Calculations on a (110)-oriented film of Ti<sub>2</sub>MoAl (about 14 Å thick) with HSEsol yield a DOS within ~0.2 eV of E<sub>F</sub> of 0.681 states/eV per atom.